Computed values

- Si(110) with a chemisorbed chlorine overlayer, band of the symmetric Si-Cl stretch of Cl bonded to Si (one mode per cell) at the reacting site after the step SiCl2(g) + Cl* → SiCl3* (at a surface Si atom), cell area 1.3 nm²: DFT-PBEsol (remark: the product may have lower forms) average length of the stretching bonds 2.043 Å
- amorphous SiO2 slab bearing 4.1 OH per square nanometer of surface, band of the Si-O stretch of OH bonded to Si (mixed with the bend of OH bonded to Si; the higher in wavenumber of 2 such; one mode per cell) at the reacting site before the step O-SiHCl2* + H2O → O-SiHCl(OH)* + HCl (earlier: SiHCl3 binds at O-H and loses Cl as HCl), cell area 1.5 nm²: DFT-PBEsol (remark: one small patch, and a learned potential made the glass) average length of the stretching bonds 1.599 Å